First-principles data

Ga vacancy with added 2 H near the interface of amorphous SiO2 on amorphous InGaZnO4 (model 2), 2.4 Å from interface 1 on the amorphous InGaZnO₄ side by hybrid DFT (HSE06) (remark: one site in one model; includes a wider rearrangement of the stack; the defect moves or rebonds away from this site; not checked against measurements) → binding energy (positive if bound) relative to 2 separate atoms of interstitial H 5.0 Å into the amorphous InGaZnO4 (Fermi level at mid-gap of amorphous InGaZnO4) 0.26 eV